DFT results

r²SCAN run on low-density non-crystalline InGaZnO4 (mass density 4.75 g/cm³), O atom (bonded to 1 Ga and 2 Zn; 3.97 Å from the defect) at interstitial H (charge +1; as a hydroxyl; nearest metals Ga at 2.4 Å, Zn at 2.6 Å, Ga at 3.2 Å, In at 3.2 Å and Ga at 3.4 Å) (remark: such values missed their lab check; a learned potential made the glass; includes a lasting rearrangement of the glass) finished: ¹⁷O QCC (C_Q) = 4.64 MHz, asymmetry ηQ of the quadrupole coupling tensor = 0.33
rev-vdW-DF2//r²SCAN+rVV10 run on amorphous SiO2 slab terminated with OH at an areal density of 4.1 nm⁻², etch step (*O)SiF3 + PF5(g) → *OPF4 + SiF4(g) (PF5 breaking the last Si-O back bond; once the site has reacted with 2 HF), at the Si that starts bonded to F at 1.56, F at 1.57, F at 1.57 and O at 1.60 Å, whose 1.60 Å bond breaks, 1.45 nm² cell (remark: not checked against measurements; one patch of a glass that a learned potential made; one site of one small amorphous model; the surface is metastable, as it has a lower form) finished: binding energy of the reactant to the surface (negative if bound) = -0.35 eV, relative energy of the separated products (separated reactants = 0) = 0.07 eV, E(separated products) − E(separated reactants) at the best site found = -0.17 eV, relative energy of the adsorbed product state (separated reactants = 0) = -0.13 eV